First-principles data

| Crystal | Space group | System | Method | Wavenumber of the lowest-lying optical phonon at the Brillouin zone centre (negative if imaginary) [cm⁻¹] |
|---|---|---|---|---|
| Al<sub>5</sub>P<sub>3</sub>Bi<sub>2</sub> | #160 | - | DFT-PBEsol | 25.17 |
| ScIn<sub>2</sub>YN<sub>4</sub> (scandium indium yttrium nitride) | #160 | - | MACE-MPA-0 (machine-learned potential) | 81.21 |
| Fr<sub>3</sub>LaF<sub>6</sub> (francium lanthanum fluoride) | #87 | - | PET-MAD-S 1.6+D3(BJ) (machine-learned potential) | 13.88 |
| Mg-Pd-Pt compound MgPd<sub>3</sub>Pt<sub>2</sub> | #164 | lattice parameters set to MgPd<sub>3</sub>Ag<sub>2</sub> values | DFT-PBEsol | 79.46 |
| ZrTa<sub>3</sub>Si<sub>2</sub> (zirconium tantalum silicide) | #42 | - | PET-OMat-S (machine-learned potential) | 98.90 |
| Pb2VO4 | I4/mmm | on the lattice of Ba2VO4 | PET-OMat-S (machine-learned potential) | -124.6 |
| ordered Cd<sub>0.5</sub>Hg<sub>0.5</sub>S | #122 | - | DFT (r2SCAN) | 28.53 |
| Cs4Cd2SnSi | Amm2 | on the lattice of Cs4Zn2SnSi | hybrid DFT (HSE06) | 33.08 |